Calculated properties

Formula, Space group, Case, Method, Remark, Result
rubidium sodium hydride (RbNa2H3), Immm, -, HSE06, -, calculated min. direct gap 4.199 eV
Sr2Ag2AsPO8, Amm2, +2% uniaxial strain along [010], r²SCAN, -, volume 14.8 Å³ per atom
yttrium gallium germanide (YGa2Ge2), P-3m1, -, MS2, doubtful: it includes the strain energy of another functional's geometry, formation enthalpy -0.40 eV per atom
GeCSi6, Pm, -, GFN1-xTB (tight binding), -, volume 19.2 Å³ per atom